{"formula": "hydroxylated (-111) surface of monoclinic HfO2 with 2.3 terminal and 2.3 bridging OH groups per nm²", "case": "Cl atom (bonded to W; accepting an H bond from O; one of 2 alike) of intact adsorbed WCl6, coverage 0.76 per nm²", "xc": "r2SCAN+rVV10", "remark": "at best metastable, as a reacted form is lower; a bond of the surface opens", "bonded Cl–W distance [angstrom]": 2.34, "accepted H-bond length (H···acceptor, O donor) [angstrom]": 2.32, "vertical distance above the highest heavy atom of the adsorbate-free surface [angstrom]": 1.8}